According to DLPNO-CCSD(T)/CBS//B3LYP-D4 plus ωB97M-V/SMD solvation, the aqueous cleavage of the Si-O bond of Si(OSiH3)F2-OSiH3 (a cluster model of SiO2) by H3PO4 (3 further explicit waters, etchant at 1 mol/L, associative path) (remark: this method missed its lab check) has a Gibbs energy barrier at 25 °C (largest rise from the reactants or any minimum reached first) of 71.8 kJ/mol and a log10 of the Eyring rate per bond in s⁻¹ (25 °C, 1 mol/L of etchant) of 0.2.
According to r2SCAN+rVV10, wurtzite-phase ZnO with an uncompensated oxygen vacancy concentration of 6.25% of O sites (fully relaxed Zn48O45 supercell) has an effective coordination number of Zn of 3.7, a mean bond length of Zn of 1.968 Å, an effective coordination number of O of 4.0 and a mean bond length of O of 1.967 Å.